Computed values

| compound | symmetry | system | method | remark | result |
|---|---|---|---|---|---|
| MoN | Pnma | dissolved Os, rich limits set by the pure elements or spontaneous vacancies, ignoring other compounds | RPBE on r2SCAN geometries | the same calculation in r2SCAN missed its lab check; the perfect host can distort, which makes this less sure; this route is in doubt | equilibrium activation energy for diffusion by the Mo vacancy mechanism, relative to its most stable site (Mo-rich limit) 3.05 eV; N-rich equilibrium activation enthalpy of diffusion via V_Mo, with its most stable site as the zero of energy 2.62 eV |
| Mo3Si | Pm-3n | dissolved Zn, rich limits set by the pure elements or spontaneous vacancies, ignoring other compounds | RPBE on r2SCAN geometries | the same calculation in r2SCAN missed its lab check; this route is in doubt | equilibrium activation energy for diffusion by the Mo vacancy mechanism, relative to its most stable site (Mo-rich limit) 5.67 eV; Si-rich equilibrium activation enthalpy of diffusion via V_Mo, with its most stable site as the zero of energy 3.63 eV |
| MoC (molybdenum carbide) | P6̄m2 | Ir impurity, element-rich limits at μi = μi(pure element) or where a vacancy formation energy reaches zero, other compounds neglected | r²SCAN | this method missed its lab check | equilibrium activation energy for diffusion by the Mo vacancy mechanism, relative to its most stable site (Mo-rich limit) 8.97 eV; C-rich equilibrium activation enthalpy of diffusion via V_Mo, with its most stable site as the zero of energy 8.54 eV |
| Mo₂C (molybdenum carbide) | Pbcn | Sc impurity, element-rich limits at μi = μi(pure element) or where a vacancy formation energy reaches zero, other compounds neglected | RPBE on r2SCAN geometries | the same calculation in r2SCAN missed its lab check | equilibrium activation energy for diffusion by the Mo vacancy mechanism, relative to its most stable site (Mo-rich limit) 5.01 eV; C-rich equilibrium activation enthalpy of diffusion via V_Mo, with its most stable site as the zero of energy 4.73 eV |